First-principles data

With DFT-HSE06, we obtain for the (11-20) surface of MnCuGa (P-6m2) (4.1 Å film) a vacuum work function of 4.4 eV. Calculations on a (110)-oriented film of MgY2Ag (about 10 Å thick) with optB88-vdW yield a vacuum work function of 3.8 eV. Calculations on the (100) surface of HfVO4 (Pmmm) (7.7 Å film) with DFT (LDA) yield a vacuum work function of 4.2 eV. With PBEsol+SOC, we obtain for the MoFe4(110) surface (I4/m, #87) (4.5 Å film) (remark: doubtful) a vacuum work function of 4.2 eV. Calculations on the Cu3SbTe4(100) surface (I-42m, #121) (6.0 Å film) with DFT-HSE06 (remark: doubtful) yield a vacuum work function of 5.3 eV. With HSE03, we obtain for the YHf4Ru5(110) surface (P4/mmm, #123) (4.6 Å film) a vacuum work function of 4.1 eV. With DFT-r2SCAN, we obtain for the ζ-Fe2N-type CV2(110) surface (3.5 Å film) a vacuum work function of 3.5 eV. Calculations on the Ca2RuSi2(010) surface (C2/m, #12) (8.5 Å film) with r2SCAN+rVV10 yield a vacuum work function of 3.4 eV. With N12, we obtain for a nanosheet of NbMo2Se4Te2 (remark: doubtful: the cell's symmetry or starting geometry may have kept it from a lower structure) a vacuum work function of 4.8 eV. With DFT-HSE06, we obtain for the TaMo3(110) surface (Fm-3m, #225) (8.9 Å film) a vacuum work function of 4.6 eV. Calculations on the (101) surface of MgV2Rh3 (P4/mmm) (10.9 Å film) with r2SCAN+rVV10 yield a vacuum work function of 4.2 eV. Calculations on the (110) surface of WAs (I41md) (7.1 Å film) with r2SCAN+rVV10 yield a vacuum work function of 4.6 eV. With DFT-r2SCAN, we obtain for the ZrPdSi(10-10) surface (P-62m, #189) (17.1 Å film) a vacuum work function of 3.2 eV. With r2SCAN+rVV10, we obtain for a nanosheet of TaSnPtS6 (Cm, #8) (2 layers) a vacuum work function of 5.3 eV. With DFT-HSE06, we obtain for the (010) surface of TiPd (P21/m) (13.6 Å film) a vacuum work function of 4.0 eV. With DFT-r2SCAN, we obtain for the (101) surface of Sr6Sb3O2 (I4/mmm) (4.9 Å film) a vacuum work function of 3.0 eV. Calculations on the (110) surface of Ba2GaSn6 (Fm-3m) (7.2 Å film) with DFT-PBEsol yield a vacuum work function of 3.4 eV. With DFT-r2SCAN, we obtain for the Ti4TaCo5(110) surface (P4/mmm, #123) (8.2 Å film) (remark: doubtful) a vacuum work function of 4.2 eV. Calculations on the TaNb3Ti2C6(100) surface (C2/m, #12) (9.3 Å film) with HLE17 yield a vacuum work function of 4.4 eV. Calculations on the NiCu3(001) surface (Pmmn, #59) (8.6 Å film) with DFT-r2SCAN yield a vacuum work function of 4.9 eV. Calculations on the (110) surface of C54 TiGe2 (Fddd) (4.3 Å film) with HSE12 (remark: doubtful) yield a vacuum work function of 4.0 eV. Calculations on the MoP2(100) surface (Cmc21, #36) (7.8 Å film) with MS-PBEl yield a vacuum work function of 4.1 eV. With DFT-r2SCAN, we obtain for the ZrCu3(0001) surface (P63/mmc, #194) (10.4 Å film) a vacuum work function of 4.2 eV. With DFT-r2SCAN, we obtain for the Hf6CuZn5(001) surface (Immm, #71) (20.7 Å film) a vacuum work function of 4.4 eV. Calculations on the TiMo4(0001) surface (R-3m, #166) (4.5 Å film) with DFT-r2SCAN yield a vacuum work function of 3.7 eV. Calculations on the FePdP(100) surface (P4/nmm, #129) (10.8 Å film) with DFT-PBEsol yield a vacuum work function of 4.8 eV. Calculations on the Hf2TiNbN4(11-20) surface (R3m, #160) (7.8 Å film) with DFT-PBEsol yield a vacuum work function of 3.5 eV. Calculations on the (10-10) surface of HgZnO2 (R-3m) (4.6 Å film) with DFT (LDA) yield a vacuum work function of 4.5 eV. With rVV10, we obtain for a nanosheet of Cu2Te (Cmcm, #63) (2 layers) a vacuum work function of 4.7 eV. With DFT-r2SCAN, we obtain for the (100) surface of ZrTi2In5 (I4/mmm) (8.5 Å film) a vacuum work function of 4.3 eV. Calculations on the Sc2Zr3N4(10-10) surface (P-3m1, #164) (8.3 Å film) with HISS yield a vacuum work function of 3.6 eV. Calculations on the ZrInSeS(11-20) surface (R3m, #160) (3.6 Å film) with DFT-PBEsol yield a vacuum work function of 4.4 eV.